βII-lithium manganese silicate; r²SCAN+U shifted to the HSE06 gap; refractive index at 589 nm (along a): 1.70; refractive index at 589 nm (along b): 1.68; refractive index at 589 nm (along c): 1.70
Fe2P2O7·2H2O (#14); r²SCAN+U; largest spin moment within a sphere: 3.47 μB; best other order less best altermagnet: -2.4 meV per magnetic atom
silver mercury tin selenide (Ag2HgSnSe4) (#31); r²SCAN+rVV10; states at the Fermi level per eV per atom of its element (Ag 4d): 0.003; states at the Fermi level per eV per atom of its element (Hg 5d): 0.00; states at the Fermi level per eV per atom of its element (Sn 5s): 0.00; states at the Fermi level per eV per atom of its element (Sn 5p): 0.00; states at the Fermi level per eV per atom of its element (Se 4p): 0.005
Hf2TiIn3 intermetallic (#65); DFT-r2SCAN; field gradient Vzz (Hf): 13.2 ×10²¹ V/m²; field gradient's asymmetry (Hf): 0.10; quadrupole coupling size (Hf): 1076 MHz; highest NQR line (Hf): 230 MHz; field gradient Vzz (Ti): 2.40 ×10²¹ V/m²; field gradient's asymmetry (Ti): 0.22
hafnium phosphide (#160); DFT-r2SCAN; electrons per atom (filled shells, Hf 5d): 3.1; electrons per atom (filled shells, P 3p): 3.8; band centre from the Fermi level (filled shells, P 3p): -4.21 eV
SrHfB2O6 (#148); DFT-r2SCAN; mean Bader basin volume (Sr): 17.1 Å³; mean Bader basin volume (Hf): 9.9 Å³; mean Bader basin volume (B): 1.6 Å³; mean Bader basin volume (O): 15.2 Å³
hafnium phosphide (Hf3P) (#86); DFT-r2SCAN; electrons per atom (filled shells, Hf 5d): 3.1; band centre from the Fermi level (filled shells, Hf 5d): -1.95 eV; electrons per atom (filled shells, P 3p): 3.7; band centre from the Fermi level (filled shells, P 3p): -4.55 eV
InGa2Sn2 intermetallic (#127), 119Sn Mössbauer spectrum; DFT-r2SCAN; isomer shift against CaSnO3 or SnO2 (Sn): 2.54 mm/s; quadrupole splitting (Sn): -0.56 mm/s; field gradient Vzz (Sn): 6.58 ×10²¹ V/m²; field gradient's asymmetry (Sn): 0.33
AgPtF6 (C2/m); DFT-HSE06; theoretical band gap: 1.53 eV
tantalum boride (Ta3B4) (#71); DFT-r2SCAN; electrons per atom (filled shells, Ta 5d): 4.0; band centre from the Fermi level (filled shells, Ta 5d): -4.14 eV; electrons per atom (filled shells, B 2p): 2.5; band centre from the Fermi level (filled shells, B 2p): -5.86 eV
BaRhPt2Ga4 intermetallic (#166); DFT-r2SCAN; unscreened plasma energy of free electrons: 4.52 eV; least unscreened plasma energy over polarisations: 2.30 eV; lowest plasmon: 12.85 eV; plasmonic quality −ε1/ε2 at 633 nm: 0.18; sunlight absorbed by an opaque piece: 45 %; daylight through a 10 nm film: 34 %
scandium hafnium arsenide (Sc3Hf5As8) (#166); DFT-r2SCAN; resistivity times mean free path along worst axis: 16.4 ×10⁻¹⁶ Ω m²
gallium uranium iodide (GaUI4) (#12); r²SCAN+rVV10; site moments (U): 2.83 μB
V4NiPt5 intermetallic (#123); r²SCAN with spin–orbit coupling; orbital moments (spins along c, Ni): 0.056 μB; orbital moments (spins along a, Ni): 0.053 μB
Rb2KPuBr6 (P21/c); r²SCAN+rVV10; sizes of spin moments (with spin-orbit coupling, Pu): 4.63 μB; net spin moment (with spin-orbit coupling): 4.85 μB per formula unit
lanthanum silicide (La2Si3) (#63); DFT-r2SCAN; shear modulus: 45.6 GPa; Young's modulus: 115 GPa; Poisson ratio: 0.26; density: 5.17 g/cm³; hydrostatic bulk modulus: 78.8 GPa; universal anisotropy index: 0.49
Ni4Pt3Zn intermetallic (#51); DFT-r2SCAN; net magnetic moment: 0.45 μB/atom
La2PtCu3Sn4 intermetallic (#115); DFT-r2SCAN; colour CIELAB (L*): 78; colour CIELAB (a*): -1; colour CIELAB (b*): 7; colour CIELAB (C*): 7
Y3CBi (P4/mbm); DFT-r2SCAN; band centre from the Fermi level (filled shells, Bi 6p): -3.54 eV
titanium tantalum niobium carbide (Ti2Ta2NbC5) (#160); DFT-r2SCAN; reflectance (450 nm): 38 %; reflectance (550 nm): 35 %; reflectance (633 nm): 38 %; reflectance (650 nm): 40 %
Y5RuPd2 intermetallic (#55); DFT-r2SCAN; reflectance (450 nm): 47 %; reflectance (550 nm): 46 %; reflectance (633 nm): 49 %; reflectance (650 nm): 51 %
LaPt4Sn intermetallic (#216); DFT-r2SCAN; formation energy: -0.79 eV/atom
BaPtCuAl intermetallic (#160); DFT-r2SCAN; mean Bader basin volume (Ba): 29.4 Å³; mean Bader basin volume (Pt): 32.9 Å³; mean Bader basin volume (Cu): 20.2 Å³; mean Bader basin volume (Al): 11.4 Å³
titanium selenide (Ti7Se12) (#2); DFT-r2SCAN; formation energy: -1.33 eV/atom